Simulation summary

compound, symmetry, case, functional, remark, top zone-centre optical mode [cm^-1]
AsCrLaS, P4/nmm, -, PET-OMat-S (machine-learned potential), without LO-TO splitting, 298
BiI6Li2Rb, Fm-3m, -, DFT-PBEsol, without LO-TO splitting, 130
CdNaP, P6_3mc, -, DFT-PBEsol, without LO-TO splitting, 277
germanium monosulfide (GeS), -, "nanosheet, +1% in-plane biaxial strain", MS2, without LO-TO splitting, 360
CuIrNiRu, P4mm, -, DFT-PBEsol, without LO-TO splitting, 265
1T-platinum diselenide, -, -2.25% equibiaxial strain in (0001), PBE+D3(BJ), without LO-TO splitting, 221
Mo4Nb, R-3m, -, PET-OMAD-S (machine-learned potential), without LO-TO splitting, 228
lead metastannate (PbSnO3), Pm-3m, at a pressure of 20 GPa, CHGNet 0.3.0 (machine-learned potential), without LO-TO splitting, 722